First-principles data

cubic GaAs, boron–vacancy complex (B_Ga–Vac_Ga), defect charge -3, Cs point symmetry; DFT-r2SCAN; average B–As bond length (4 bonds of the defect B, 64-site supercell, single k-point) 2.176 Å; total spin moment m_spin 0 μB